{"formula": "Pb3CdSe4", "sg": "No. 12", "case": "+3% (100) biaxial strain", "xc": "PBE0@PBE", "calculated VBM–CBM gap [eV]": 1.72}
{"formula": "ordered InP0.25As0.75", "sg": "No. 8", "xc": "LAK", "calculated VBM–CBM gap [eV]": 0.50}
{"formula": "RbGaF4", "sg": "I-4m2", "xc": "HSE06@PBE", "calculated VBM–CBM gap [eV]": 7.62}
{"formula": "ordered Mo0.75W0.25S2", "sg": "No. 44", "xc": "optB88-vdW", "calculated VBM–CBM gap [eV]": 0.78}